According to r2SCAN+rVV10 shifted to the HSE06 gap, monoclinic NdYNBr₃ (C2/m, no. 12) (remark: 4f levels left out) has an absorption threshold for vertical transitions at α = 1 μm⁻¹ of 3.43 eV, a calculated E_onset − Eg of 0.64 eV, an absorption threshold for vertical transitions at α = 10 μm⁻¹ of 4.11 eV, a direct absorption coefficient at 589 nm of 0.00 per μm and an ideal solar cell efficiency for a 0.5 μm thick absorber with direct absorption only of 1.1 %.
According to r2SCAN shifted to the HSE06 gap, Pr2TiO5 (Pnma) (remark: 4f levels left out) has an absorption threshold for vertical transitions at α = 1 μm⁻¹ of 5.30 eV, a calculated E_onset − Eg of 0.14 eV, an absorption threshold for vertical transitions at α = 10 μm⁻¹ of 5.49 eV, a direct absorption coefficient at 589 nm of 0.00 per μm and an ideal solar cell efficiency for a 0.5 μm thick absorber with direct absorption only of 0.0 %.
According to r2SCAN+U shifted to the HSE06 gap, tetragonal Li₂NiZrO₄ (I4̄m2, no. 119) has an absorption threshold for vertical transitions at α = 1 μm⁻¹ of 5.05 eV, a calculated E_onset − Eg of 0.76 eV, an absorption threshold for vertical transitions at α = 10 μm⁻¹ of 5.14 eV, a direct absorption coefficient at 589 nm of 0.00 per μm and an ideal solar cell efficiency for a 0.5 μm thick absorber with direct absorption only of 0.0 %.
At the r2SCAN+rVV10 shifted to the HSE06 gap level, RbCaTaS4 (P21/m) shows an absorption threshold for vertical transitions at α = 1 μm⁻¹ of 3.68 eV, a calculated E_onset − Eg of 0.31 eV, an absorption threshold for vertical transitions at α = 10 μm⁻¹ of 3.82 eV, a direct absorption coefficient at 589 nm of 0.00 per μm and an ideal solar cell efficiency for a 0.5 μm thick absorber with direct absorption only of 0.8 %.
According to r2SCAN+rVV10 shifted to the HSE06 gap, orthorhombic C₅H₈N₂O₂ (Pnma, no. 62) has an absorption threshold for vertical transitions at α = 1 μm⁻¹ of 3.82 eV, a calculated E_onset − Eg of 0.03 eV, an absorption threshold for vertical transitions at α = 10 μm⁻¹ of 3.84 eV, a direct absorption coefficient at 589 nm of 0.00 per μm and an ideal solar cell efficiency for a 0.5 μm thick absorber with direct absorption only of 0.2 %.
According to r2SCAN shifted to the HSE06 gap with spin–orbit coupling, rhombohedral SrPbU₂O₈ (R3̄m, no. 166) has an absorption threshold for vertical transitions at α = 1 μm⁻¹ of 3.12 eV, a calculated E_onset − Eg of 0.19 eV, an absorption threshold for vertical transitions at α = 10 μm⁻¹ of 3.42 eV, a direct absorption coefficient at 589 nm of 0.00 per μm and an ideal solar cell efficiency for a 0.5 μm thick absorber with direct absorption only of 3.0 %.
At the r2SCAN shifted to the HSE06 gap with spin–orbit coupling level, orthorhombic CsPaUO₆ (Imma, no. 74) shows an absorption threshold for vertical transitions at α = 1 μm⁻¹ of 3.63 eV, a calculated E_onset − Eg of 0.08 eV, an absorption threshold for vertical transitions at α = 10 μm⁻¹ of 4.49 eV, a direct absorption coefficient at 589 nm of 0.00 per μm and an ideal solar cell efficiency for a 0.5 μm thick absorber with direct absorption only of 0.8 %.
At the r2SCAN+U+rVV10 shifted to the HSE06 gap level, tetragonal CsMnIn₂Br₅ (I4/mcm, no. 140) shows an absorption threshold for vertical transitions at α = 1 μm⁻¹ of 3.17 eV, a calculated E_onset − Eg of 0.05 eV, an absorption threshold for vertical transitions at α = 10 μm⁻¹ of 3.77 eV, a direct absorption coefficient at 589 nm of 0.00 per μm and an ideal solar cell efficiency for a 0.5 μm thick absorber with direct absorption only of 2.9 %.
According to r2SCAN shifted to the HSE06 gap, tetragonal Li₆MoN₄ (P4₂/nmc, no. 137) has an absorption threshold for vertical transitions at α = 1 μm⁻¹ of 4.16 eV, a calculated E_onset − Eg of 0.31 eV, an absorption threshold for vertical transitions at α = 10 μm⁻¹ of 4.28 eV, a direct absorption coefficient at 589 nm of 0.00 per μm and an ideal solar cell efficiency for a 0.5 μm thick absorber with direct absorption only of 0.0 %.
At the r2SCAN+U shifted to the HSE06 gap level, Fe(BF4)F (C2/c) shows an absorption threshold for vertical transitions at α = 1 μm⁻¹ of 6.44 eV, a calculated E_onset − Eg of 1.72 eV, an absorption threshold for vertical transitions at α = 10 μm⁻¹ of 7.66 eV, a direct absorption coefficient at 589 nm of 0.00 per μm and an ideal solar cell efficiency for a 0.5 μm thick absorber with direct absorption only of 0.0 %.
At the r2SCAN+rVV10 shifted to the HSE06 gap level, monoclinic CsZnGaBr₄ (P2₁/m, no. 11) shows an absorption threshold for vertical transitions at α = 1 μm⁻¹ of 4.02 eV, a calculated E_onset − Eg of 0.04 eV, an absorption threshold for vertical transitions at α = 10 μm⁻¹ of 4.48 eV, a direct absorption coefficient at 589 nm of 0.00 per μm and an ideal solar cell efficiency for a 0.5 μm thick absorber with direct absorption only of 0.0 %.
At the r2SCAN shifted to the HSE06 gap level, orthorhombic CaB₄S₇ (Pmn2₁, no. 31) shows an absorption threshold for vertical transitions at α = 1 μm⁻¹ of 4.14 eV, a calculated E_onset − Eg of 0.37 eV, an absorption threshold for vertical transitions at α = 10 μm⁻¹ of 4.42 eV, a direct absorption coefficient at 589 nm of 0.00 per μm and an ideal solar cell efficiency for a 0.5 μm thick absorber with direct absorption only of 0.0 %.
At the r2SCAN shifted to the HSE06 gap level, trigonal Li₂PbF₆ (P3̄1m, no. 162) shows an absorption threshold for vertical transitions at α = 1 μm⁻¹ of 5.48 eV, a calculated E_onset − Eg of 0.10 eV, an absorption threshold for vertical transitions at α = 10 μm⁻¹ of 5.76 eV, a direct absorption coefficient at 589 nm of 0.00 per μm and an ideal solar cell efficiency for a 0.5 μm thick absorber with direct absorption only of 0.0 %.
According to r2SCAN+U shifted to the HSE06 gap, monoclinic MnSn(PO₄)₂ (P2₁/m, no. 11) has an absorption threshold for vertical transitions at α = 1 μm⁻¹ of 4.22 eV, a calculated E_onset − Eg of 1.19 eV, an absorption threshold for vertical transitions at α = 10 μm⁻¹ of 6.46 eV, a direct absorption coefficient at 589 nm of 0.00 per μm and an ideal solar cell efficiency for a 0.5 μm thick absorber with direct absorption only of 1.0 %.
At the r2SCAN shifted to the HSE06 gap level, monoclinic Lu₂Ge₂O₇ (C2/m, no. 12) shows an absorption threshold for vertical transitions at α = 1 μm⁻¹ of 5.82 eV, a calculated E_onset − Eg of 0.07 eV, an absorption threshold for vertical transitions at α = 10 μm⁻¹ of 6.82 eV, a direct absorption coefficient at 589 nm of 0.00 per μm and an ideal solar cell efficiency for a 0.5 μm thick absorber with direct absorption only of 0.0 %.
At the r2SCAN+rVV10 shifted to the HSE06 gap level, rhombohedral K₃Ac₃ZrS₈ (R3̄m, no. 166) shows an absorption threshold for vertical transitions at α = 1 μm⁻¹ of 3.19 eV, a calculated E_onset − Eg of 0.08 eV, an absorption threshold for vertical transitions at α = 10 μm⁻¹ of 3.53 eV, a direct absorption coefficient at 589 nm of 0.00 per μm and an ideal solar cell efficiency for a 0.5 μm thick absorber with direct absorption only of 2.9 %.
According to r2SCAN+rVV10 shifted to the HSE06 gap, trigonal TlPbErCl₆ (P3̄1c, no. 163) (remark: 4f levels left out) has an absorption threshold for vertical transitions at α = 1 μm⁻¹ of 5.02 eV, a calculated E_onset − Eg of 0.04 eV, an absorption threshold for vertical transitions at α = 10 μm⁻¹ of 5.48 eV, a direct absorption coefficient at 589 nm of 0.00 per μm and an ideal solar cell efficiency for a 0.5 μm thick absorber with direct absorption only of 0.0 %.
According to r2SCAN+U+rVV10 shifted to the HSE06 gap, triclinic MnHCl₃ (P1̄, no. 2) has an absorption threshold for vertical transitions at α = 1 μm⁻¹ of 5.55 eV, a calculated E_onset − Eg of 0.83 eV, an absorption threshold for vertical transitions at α = 10 μm⁻¹ of 6.50 eV, a direct absorption coefficient at 589 nm of 0.00 per μm and an ideal solar cell efficiency for a 0.5 μm thick absorber with direct absorption only of 0.0 %.
At the r2SCAN+rVV10 shifted to the HSE06 gap level, Ca3PbBr6Cl2 (C2/m) shows an absorption threshold for vertical transitions at α = 1 μm⁻¹ of 4.70 eV, a calculated E_onset − Eg of 0.12 eV, an absorption threshold for vertical transitions at α = 10 μm⁻¹ of 5.02 eV, a direct absorption coefficient at 589 nm of 0.00 per μm and an ideal solar cell efficiency for a 0.5 μm thick absorber with direct absorption only of 0.0 %.
According to r2SCAN shifted to the HSE06 gap, monoclinic CaHfGeO₅ (C2/c, no. 15) has an absorption threshold for vertical transitions at α = 1 μm⁻¹ of 5.82 eV, a calculated E_onset − Eg of 0.19 eV, an absorption threshold for vertical transitions at α = 10 μm⁻¹ of 6.80 eV, a direct absorption coefficient at 589 nm of 0.00 per μm and an ideal solar cell efficiency for a 0.5 μm thick absorber with direct absorption only of 0.0 %.
At the r2SCAN shifted to the HSE06 gap level, monoclinic LiAgF₂ (C2/m, no. 12) shows an absorption threshold for vertical transitions at α = 1 μm⁻¹ of 5.16 eV, a calculated E_onset − Eg of 1.81 eV, an absorption threshold for vertical transitions at α = 10 μm⁻¹ of 5.47 eV, a direct absorption coefficient at 589 nm of 0.00 per μm and an ideal solar cell efficiency for a 0.5 μm thick absorber with direct absorption only of 0.0 %.
At the r2SCAN+rVV10 shifted to the HSE06 gap level, monoclinic Rb₂Ac₂ZrS₆ (C2/m, no. 12) shows an absorption threshold for vertical transitions at α = 1 μm⁻¹ of 3.46 eV, a calculated E_onset − Eg of 0.20 eV, an absorption threshold for vertical transitions at α = 10 μm⁻¹ of 3.58 eV, a direct absorption coefficient at 589 nm of 0.00 per μm and an ideal solar cell efficiency for a 0.5 μm thick absorber with direct absorption only of 1.4 %.
According to r2SCAN shifted to the HSE06 gap, K3PaTa2O9 (P-3m1) has an absorption threshold for vertical transitions at α = 1 μm⁻¹ of 4.66 eV, a calculated E_onset − Eg of 0.32 eV, an absorption threshold for vertical transitions at α = 10 μm⁻¹ of 5.14 eV, a direct absorption coefficient at 589 nm of 0.00 per μm and an ideal solar cell efficiency for a 0.5 μm thick absorber with direct absorption only of 0.0 %.
At the r2SCAN+rVV10 shifted to the HSE06 gap level, triclinic C₁₂H₂₂O₄Pb (P1̄, no. 2) shows an absorption threshold for vertical transitions at α = 1 μm⁻¹ of 5.79 eV, a calculated E_onset − Eg of 0.21 eV, an absorption threshold for vertical transitions at α = 10 μm⁻¹ of 5.94 eV, a direct absorption coefficient at 589 nm of 0.00 per μm and an ideal solar cell efficiency for a 0.5 μm thick absorber with direct absorption only of 0.0 %.